Calculated properties

At the transition-state theory on rev-vdW-DF2//r2SCAN+rVV10 level, the reaction O-WCl4* + H2 → O-WHCl3* + HCl (co-reactant's ligand exchange; following O-H* + WCl5 → O-WCl4* + HCl; the grafted W is bonded to one O and one OH of the surface) on α-cristobalite SiO2(101) surface with a single-silanol density of 4.9 nm⁻² (1.63 nm² surface cell) (remark: r2SCAN+rVV10 missed its lab check on barriers; the products lie above the transition state) shows a decadic logarithm of the rate per available site in 1/s, from the gas phase over the barrier, at 1 Torr and 100 °C of -9.2, a decadic logarithm of the rate per available site in 1/s, from the gas phase over the barrier, at 1 Torr and 200 °C of -6.3, a decadic logarithm of the rate per available site in 1/s, from the gas phase over the barrier, at 1 Torr and 300 °C of -4.4 and a decadic logarithm of the rate per available site in 1/s, from the gas phase over the barrier, at 1 Torr and 400 °C of -3.0.